DFT-LDA run on Ca2MnNi2 (C2/m) finished: D(E) averaged from about 0.4 eV below to about 0.4 eV above EF = 0.803 states/eV per atom, highest spin moment of any atom = 3.215 μB
r2SCAN meta-GGA run on RhCu4 (C2/m) finished: D(E) averaged from about 0.4 eV below to about 0.4 eV above EF = 0.571 states/eV per atom, maximum zone-centre phonon frequency ω_max of the modelled cell = 270.0 1/cm
DFT (PBEsol) run on TiSi (Fm-3m) finished: D(E) averaged from about 0.4 eV below to about 0.4 eV above EF = 0.362 states/eV per atom, maximum zone-centre phonon frequency ω_max of the modelled cell = 410.8 1/cm
HSE06 hybrid DFT run on Sr2Ir2AlSi (P4mm) finished: D(E) averaged from about 0.4 eV below to about 0.4 eV above EF = 0.411 states/eV per atom, maximum zone-centre phonon frequency ω_max of the modelled cell = 385.4 1/cm
N12 run on NbNi2 (C2/m) finished: D(E) averaged from about 0.4 eV below to about 0.4 eV above EF = 0.724 states/eV per atom
DFT (PBEsol) run on CsCl-type FeSi finished: D(E) averaged from about 0.4 eV below to about 0.4 eV above EF = 0.486 states/eV per atom
MS2 run on CoRh3Si8 (P422) finished: D(E) averaged from about 0.4 eV below to about 0.4 eV above EF = 0.306 states/eV per atom
HISS run on Hf2TiPt9 (P-3m1), biaxial ε∥ = -2.25%, (0001) plane finished: D(E) averaged from about 0.4 eV below to about 0.4 eV above EF = 0.236 states/eV per atom, energy difference ΔE with respect to the unstrained lattice = 27.46 meV atom⁻¹, average in-plane stress (tensile positive) = -13.49 GPa
HSE12 run on MgMnPt2 (Pmmm) finished: D(E) averaged from about 0.4 eV below to about 0.4 eV above EF = 0.192 states/eV per atom, highest spin moment of any atom = 4.490 μB
vdW-DF3-opt1 run on TiTe3 (P21/m) finished: D(E) averaged from about 0.4 eV below to about 0.4 eV above EF = 0.412 states/eV per atom
MS-B86bl run on TiMoHfC3 (P3m1) finished: D(E) averaged from about 0.4 eV below to about 0.4 eV above EF = 0.354 states/eV per atom
BEEF-vdW run on VCr3 (Immm) finished: D(E) averaged from about 0.4 eV below to about 0.4 eV above EF = 0.664 states/eV per atom
vdW-DF-C09 run on Sc2ZnCdSn2 (Amm2) finished: D(E) averaged from about 0.4 eV below to about 0.4 eV above EF = 0.443 states/eV per atom
HSEsol run on Y3Ag2In (P4/mmm) finished: D(E) averaged from about 0.4 eV below to about 0.4 eV above EF = 0.546 states/eV per atom
DFT (PBEsol) run on Sc6In3PN2 (C2/m) finished: D(E) averaged from about 0.4 eV below to about 0.4 eV above EF = 0.461 states/eV per atom
AM05 run on MoAs (P-6m2) finished: D(E) averaged from about 0.4 eV below to about 0.4 eV above EF = 0.496 states/eV per atom
DFT-LDA run on Ta2FeZn3 (R-3m) (remark: not the ground state) finished: D(E) averaged from about 0.4 eV below to about 0.4 eV above EF = 0.951 states/eV per atom, highest spin moment of any atom = 0.516 μB
HSE03 run on Sr5CaAg4Hg2 (C2/m) finished: D(E) averaged from about 0.4 eV below to about 0.4 eV above EF = 0.700 states/eV per atom
PBEsol+SOC run on Nb10MnRe (I4/mmm) finished: D(E) averaged from about 0.4 eV below to about 0.4 eV above EF = 0.986 states/eV per atom
DFT (PBEsol) run on Sc6Bi2SbS3 (C2/m), -1.6% uniaxial strain along [010] finished: D(E) averaged from about 0.4 eV below to about 0.4 eV above EF = 0.551 states/eV per atom, energy difference ΔE with respect to the unstrained lattice = 1.685 meV atom⁻¹, uniaxial tensile stress (negative in compression) = -1.445 GPa
DFT-LDA run on TiGe (P21/m) finished: D(E) averaged from about 0.4 eV below to about 0.4 eV above EF = 0.497 states/eV per atom
DFT (PBEsol) run on Ta10ZrV (C2/m) finished: D(E) averaged from about 0.4 eV below to about 0.4 eV above EF = 1.421 states/eV per atom
r2SCAN meta-GGA run on Hf3ZrV2N6 (P-6m2) finished: D(E) averaged from about 0.4 eV below to about 0.4 eV above EF = 0.486 states/eV per atom
r2SCAN meta-GGA run on Sn2Ge4SiC (Fmm2) finished: D(E) averaged from about 0.4 eV below to about 0.4 eV above EF = 0.057 states/eV per atom, maximum zone-centre phonon frequency ω_max of the modelled cell = 551.1 1/cm